PET-MAD-S 1.6 (machine-learned potential) gives MgHfNi4 in F-43m ((001) in-plane biaxial strain of -3.6%) a ΔE vs. the undeformed cell of 29.54 meV per atom and an average in-plane normal stress (+ tensile, − compressive) of -10.86 GPa.

PET-OMat-S (machine-learned potential) gives Mn3Pt5 in P2/m ((001) in-plane biaxial strain of -0.5%) a ΔE vs. the undeformed cell of 0.732 meV per atom and an average in-plane normal stress (+ tensile, − compressive) of -1.516 GPa.